Computed values

formula  space group  system  functional  remark  result
YZn12  I4/mmm  r2SCAN structure  r2SCAN + spin-orbit coupling + Boltzmann transport with a constant mean free path  the same calculation in r2SCAN missed its lab check; the mean Hall coefficient's sign depends on the scattering that is assumed  ordinary weak-field Hall coefficient at 295 K (negative if electron-like) (field along a) -0.482 ×10⁻¹⁰ m³/C; ordinary weak-field Hall coefficient at 295 K (negative if electron-like) (field along c) 4.47 ×10⁻¹⁰ m³/C; ordinary weak-field Hall coefficient at 295 K (negative if electron-like) (averaged over directions) 1.17 ×10⁻¹⁰ m³/C
gaseous CFClBr2⁺  -  doublet, rearranged, cation of: dibromochlorofluoromethane  ωB97X-D3(BJ)  -  Hirshfeld charge on the C atom 0.12 e; Hirshfeld charge on the F atom 0.01 e; Hirshfeld charge on the Cl atom 0.15 e; Hirshfeld charge on each Br atom 0.36 e; Hirshfeld spin population on the C atom 0.02; Hirshfeld spin population on the F atom 0.00
amorphous InGaZnO4 quenched at 270 K/ps  -  In atom (bonded to 5 O at 2.12 to 2.17 Å), defect-free, quenched sample 2  r²SCAN  such values missed their lab check, which had only other elements; a learned potential made the glass  quadrupole coupling C_Q of ¹¹⁵In 221 MHz; field-gradient asymmetry η 0.67
amorphous Ga-Zn mixed oxide with a molar Ga-to-Zn ratio of 1:2  -  O atom (neighbours Ga at 1.88 Å (which has 4 O), Zn at 1.95 Å (4 O), Zn at 1.99 Å (4 O)), defect-free, quenched sample 2  r2SCAN ΔSCF  not checked against measurements; a learned potential made the glass  core-level O 1s binding-energy shift (relative to its element's mean in the defect-free film) -0.59 eV
wurtzite GaN with Li on 2.08% of the cation sites and Zr on 4.17% of the cation sites  -  stress-free, one quasi-random Ga45Zr2LiN48 cell  PBEsol  the same calculation in r2SCAN+rVV10 missed its lab check  optical permittivity perpendicular to c 6.01; optical permittivity along c 6.21
a-SiO2 with OH coverage of 4.1 nm⁻²  -  C atom (in C2H5Ga; bonded to 3 H and C) of the adsorbed product of the step O-H* + O-GaEt2* → (O)2GaEt* + C2H6 (earlier: GaEt3 binds at O-H and loses Et as C2H6), coverage 0.69 per nm²  HSE06 ΔSCF on r2SCAN+rVV10 geometries  not checked against measurements; one small patch, and a learned potential made the glass; the surface is metastable, as it has a lower form; the product may have lower forms  core-level C 1s binding-energy shift (relative to C bonded to 3 H and C in gaseous GaEt3) 0.19 eV
all-amorphous HfO2-on-In3GaZn2O8 stack  -  Hf atom (bonded to 5 O at 1.93 to 2.11 Å; 4.5 Å from the defect's centre; 1.5 Å into the amorphous HfO2 from the interface) at an O vacancy with added H (charge +1; 0.4 Å into the amorphous HfO2 from the interface) in a stack  PBEsol ΔSCF on HSE06 geometries  atoms' shifts narrowly missed their lab check; one small model of the interface; atoms move off their sites; the passivant doesn't stay bonded at the defect; the frozen core made Hf's shifts 21% too large in test molecules  core-level Hf 4f binding-energy shift (relative to the same atom without the defect) 0.27 eV; initial-state part of the Hf 4f shift (relative to the same atom without the defect) 0.40 eV; final-state (screening) part of the Hf 4f shift (relative to the same atom without the defect) -0.13 eV
Si–Ge bond cleavage in SiH2(GeH3)-GeH3 (a cluster model of SiGe) by HF together with H3O⁺ in aqueous solution  -  3 further explicit waters, etchant at 1 mol/L, its parts already together, direct path with no adduct  ωB97M-V/C-PCM//B3LYP-D4  this method missed its lab check  Gibbs energy of the reactant complex relative to the separated reactants (25 °C) 47.7 kJ/mol; Gibbs energy of the transition state relative to the separated reactants (Si-F forms, Si-Ge breaks and 3 H transfers, 25 °C) 157.1 kJ/mol; Gibbs energy of the product complex relative to the separated reactants (25 °C) -22.9 kJ/mol
a-Si:H supercell of composition H12Si108 (hydrogen atomic fraction 10%)  -  reaction Si-Si + HF → Si-F + H-Si of one molecule with one Si-Si bond, at one 2.45 Å bond picked for a low transition state, with the attacked Si bonded to 4 Si, and the leaving Si to 4 Si at angles of 102°, 114° and 118° to the bond  r2SCAN+rVV10  not checked against measurements; a learned potential made the glass; some cells of the glass have a lower form  energy of the molecule beside the bond before it reacts (relative to the free gas and the empty glass) -0.24 eV
amorphous mixed oxide of indium, gallium and zinc in the atomic proportions 1:1:2  -  Ga atom (bonded to 5 O; 3.56 Å from the defect) at interstitial H (charge -1; as H on metal; nearest metals Ga at 1.6 Å, Zn at 2.1 Å, Zn at 3.0 Å, In at 3.2 Å and Zn at 3.3 Å)  HSE06 on r2SCAN geometries  such values missed their lab check; a learned potential made the glass; usually not the lowest form at this charge; includes a lasting rearrangement of the glass  quadrupole coupling C_Q of ⁷¹Ga 18.0 MHz
gas-phase dissociative electron attachment e⁻ + Zr(NMe2)(OH) → Zr(NMe2) + OH⁻  -  -  PBE0-D3(BJ)//ωB97X-D3(BJ)  not checked against measurements; a ground state's spin is unsure  thermochemical threshold energy at 0 K 3.87 eV
gaseous Mo2Cl10  -  from the crystal with space group Pnma, 4 formula units per primitive cell  r2SCAN on an unrelaxed geometry taken from a crystal  -  energy of the broken-symmetry S = 0 state relative to the S = 1 state 0.0 kJ/mol; energy of the S = 0 state relative to the S = 1 state 72 kJ/mol; energy of the S = 2 state relative to the S = 1 state 174 kJ/mol; energy of the S = 3 state relative to the S = 1 state 347 kJ/mol